compound, symmetry, case, method, "adsorption energy of C by a learned potential, on a structure that it relaxed and DFT didn't [eV]", "adsorption energy of O by a learned potential, on a structure that it relaxed and DFT didn't [eV]", "adsorption energy of C less that of O by a learned potential, on a structure that it relaxed and DFT didn't [eV]"
FePt2Be, P4/mmm, "(102) surface, slab: large", "learned potential, on a structure that it relaxed and DFT didn't", 2.72, -0.45, 3.17